Calculated properties

eta-AuSn4 [Ccce], +1.6% biaxial strain in the (001) plane by GGA-PBEsol => DOS near E<sub>F</sub> (about ±0.2 eV) 0.463 states/eV per atom, strain-induced change in total energy 3.573 meV/atom, average in-plane stress (σ<sub>xx</sub> + σ<sub>yy</sub>)/2 (tensile > 0) 1.316 GPa
monoclinic LiHgI<sub>3</sub> [C2/m] by optB88-vdW => calculated band gap 1.62 eV
monoclinic LuScIn<sub>4</sub>S<sub>8</sub> [C2/m] by DFT-LDA => DOS near E<sub>F</sub> (about ±0.4 eV) 0.381 states/eV per atom
rhombohedral Hg<sub>4</sub>ZnS<sub>4</sub>Se [R3m] by HSE06 hybrid DFT => calculated band gap 0.67 eV
hexagonal ScAl<sub>2</sub>N<sub>3</sub> [P-6m2], -1.5% uniaxial strain parallel to [1-100] by GGA-PBEsol => calculated lowest direct bandgap 2.482 eV
hexagonal Ta<sub>4</sub>Cu<sub>3</sub> [P6/mmm] by EAM (force field) => G<sub>Hill</sub> 25.73 GPa, modulus of elasticity (Hill average) 72.18 GPa, stiffness matrix element C11 209.8 GPa, stiffness matrix element C12 106.8 GPa, stiffness matrix element C13 61.37 GPa, stiffness matrix element C33 230.8 GPa
monoclinic AlB<sub>3</sub>Sb<sub>3</sub>As [Pm] by rSCAN => DOS near E<sub>F</sub> (about ±0.2 eV) 0.048 states/eV per atom
TaIrPtNi [I-4m2] by HSE06 hybrid DFT (remark: doubtful: it includes the strain energy of another functional's geometry) => E<sub>f</sub> -0.66 eV/atom